Calculated properties

Q: What does rev-vdW-DF2//r²SCAN+rVV10 give for the reaction Se (adatom) + Ge (top layer) → Se (top layer) + Ge (adatom) (incorporation of an adatom) on bare germanium (001) wafer surface, 2×1 reconstructed (2.56 nm² cell) (remark: not checked against measurements)?
A: The incorporation energy (negative if favourable) is -0.28 eV.